Simulation summary

- Sr2Sb2O2Se3 in C2/m, Li incorporated on the Sr sublattice: DD-RSH-CAM (remark: By its imaginary polar vibration the perfect crystal would distort at 0 K, and these numbers are for the undistorted form) transition level above valence band (0/-1) 0.00 eV, transition level below conduction band (0/-1) 1.23 eV